Calculated properties

We ran r2SCAN+rVV10 on a rearranged F-bearing amorphous Al<sub>2</sub>O<sub>3</sub> surface in which 3.6 O atoms per nm² have each been replaced by 2 F (1.11 nm² slab cell) (remark: a rebuilt layer, which a real surface needn't reach; one patch of a glass that a learned potential made) and found that its vacuum-level shift ΔE<sub>vac</sub> from the unmodified surface, with the slab-interior potential as reference is -0.25 eV.